Nb substituting for Ga in Ga2S2Te (I41md) (1 in 16) was studied in AM05 (remark: doubtful), where its theoretical largest spacing between adjacent energy levels near the Fermi level equals 0.944 eV.

the (1 0 0) PtNi₂F₈ surface (C2/m) (9.2 Å slab) was studied in r²SCAN (remark: not the ground state), where its γ_surf equals 0.59 J m⁻².

Within r²SCAN, a neutral Ga-site vacancy (V_Ga) in GaIn₂PAs₂ (P1) (vs. pure elements, 36 atoms/cell) is found to have an E_form of 4.08 eV.

Bi₂ZnF₁₂ (P-1) was studied in r2SCAN+D3(BJ), where its average volume per atom equals 13.6 A^3/atom.